Calculated properties

| crystal | space group | system | functional | remark | Hf 4f EB(defective) − EB(pristine) in the initial-state picture for an atom 3.0 Å from the defect centre [eV] | mean initial-state Hf 4f binding energy shift of 2 atoms at 3.4 Å from the defect centre, relative to the pristine crystal [eV] | Hf 4f EB(defective) − EB(pristine) in the initial-state picture for an atom 3.7 Å from the defect centre [eV] | Hf 4f EB(defective) − EB(pristine) in the initial-state picture for an atom 3.9 Å from the defect centre [eV] |
|---|---|---|---|---|---|---|---|---|
| monoclinic HfO2 | P21/c | Sc on Hf's site next to interstitial Cu, charge 0 | r2SCAN meta-GGA | such values missed their lab check, which had only other elements | 0.03 | 0.06 | 0.08 | -0.09 |